DFT results

W2InNaO8 (No. 3)
functional: GGA-PBEsol
ΔE relative to the P2/c ordered structure (0% unlike pairs): 7.369 meV atom⁻¹